DFT results

## SiC(CH$_3$)(NCH$_3$)$_2$* → Me-amd* + Si* on the Ru(10$\bar{1}$1) surface, Me-amd: N,N'-dimethylacetamidinate
RPBE//rev-vdW-DF2 results
activation barrier from the adsorbed reactant: 0.05 eV

## the reaction MoOBr3* → MoOBr2* + Br* on Mo(110)
RPBE//rev-vdW-DF2 results
remark: further bonds break past the saddle
activation barrier from the adsorbed reactant: 0.06 eV